First-principles data

Calculations on a Si atom (bonded to 4 Si at 2.33 to 2.38 Å; 2.9 Å into the Si from the interface) in a stack of SiO2 on Si(110) with r²SCAN ΔSCF on HSE06 geometries (remark: atoms' shifts narrowly missed their lab check; one small model of the interface; the frozen core made Si's shifts 12% too large in test molecules) yield a Si 2p CLS vs. mean BE inside the Si of -0.01 eV.

Calculations on a Si atom (bonded to 3 O at 1.62 to 1.65 Å; 1.4 Å from the defect's centre; 4.6 Å into the amorphous SiO2 from the interface at the C face (000-1) of 4H-SiC) at an O vacancy (charge 0; 3.8 Å into the amorphous SiO2 from the interface at the C face (000-1) of 4H-SiC) in a stack of SiO2 on the {0001} faces of 4H-SiC with HSE06 ΔSCF (remark: atoms' shifts narrowly missed their lab check; one small model of the interface; the frozen core made Si's shifts 12% too large in test molecules) yield a XPS binding-energy shift of Si 2p from the same atom's defect-free value of -0.75 eV.

Calculations on a complex of a substitutional In impurity and a F interstitial defect (In_Si–F_i) in Si-I (charge 0, atom: Si with 1 F at 1.65 Å and 3 Si at 2.33 Å, 1.7 Å from the defect) with PBEsol ΔSCF on r²SCAN geometries (remark: such values missed their lab check; one k-point can split like atoms by about 0.3 eV; the frozen core may make Si's shifts 10 to 20% too large) yield a Si 2p binding energy shift with respect to the pristine bulk of 0.93 eV.

With PBEsol ΔSCF on r²SCAN geometries, we obtain for a complex of a N atom occupying an O lattice site and a S atom occupying an O lattice site (NO–SO) in quartz (SiO2) (P3_221, no. 154) (charge +1, atom: Si with 3 O at 1.59 to 1.61 Å and 1 S at 2.29 Å, 2.3 Å from the defect) (remark: such values missed their lab check; the frozen core may make Si's shifts 10 to 20% too large) a Si 2p binding energy shift with respect to the pristine bulk of 0.94 eV.